Calculated properties

With PET-OMat-S (machine-learned potential), we obtain for monoclinic BaNiPdAs2 [P2/m, #10] (superlattice with a 2 + 2 repeat) a compression modulus of 50 GPa.

With DFT-PBEsol, we obtain for FeSeS [P21212] (2 + 2 superlattice) a compression modulus of 151 GPa.

With PET-OMat-S (machine-learned potential), we obtain for orthorhombic FeCoPtNi [Pmmm, #47] a compression modulus of 179 GPa.

Calculations on hexagonal MoWSe2Te2 [P-6m2, #187] (superlattice with a 1 + 1 repeat) with PBE+D3(BJ) yield a compression modulus of 54 GPa.

With EAM (force field), we obtain for trigonal CoNi2Cu [P3m1, #156] a compression modulus of 149 GPa.

With SevenNet-l3i5 (machine-learned potential), we obtain for orthorhombic TiVGe2Si2 [F222, #22] (superlattice with a 1 + 1 repeat) a compression modulus of 135 GPa.

With DFT (LDA), we obtain for WSiGe [Cmme] (2 + 2 superlattice) a compression modulus of 219 GPa.

Calculations on orthorhombic InAlAsBi [Pmm2, #25] with PET-OMAD-S (machine-learned potential) yield a compression modulus of 47 GPa.

With SevenNet-0 (machine-learned potential), we obtain for trigonal ordered AlAs0.5P0.5 [P3m1, #156] (superlattice with a 3 + 3 repeat) a compression modulus of 79 GPa.

With PET-OMat-S (machine-learned potential), we obtain for rhombohedral Ti2Ni2SiGe [R3m, #160] (superlattice with a 1 + 1 repeat) a compression modulus of 150 GPa.

Calculations on Co2Cu2AlIn [P3m1] (1 + 1 superlattice) with SevenNet-0 (machine-learned potential) yield a compression modulus of 132 GPa.

With SevenNet-0 (machine-learned potential), we obtain for orthorhombic YIrMg [Imma, #74] a compression modulus of 87 GPa.

With PET-OMAD-S (machine-learned potential), we obtain for monoclinic K4Ag2AsP [C2/m, #12] (superlattice with a 2 + 2 repeat) a compression modulus of 22 GPa.

Calculations on HfSnGeSiO8 [Cmm2] (1 + 1 superlattice) with MACE-MPA-0 (machine-learned potential) yield a compression modulus of 214 GPa.

With MACE-MPA-0 (machine-learned potential), we obtain for orthorhombic MgFeS2O8 [Amm2, #38] (superlattice with a 2 + 2 repeat) a compression modulus of 64 GPa.

With PET-MAD-S 1.6 (machine-learned potential), we obtain for Mg3SbAs [P2/m] (1 + 1 superlattice) a compression modulus of 49 GPa.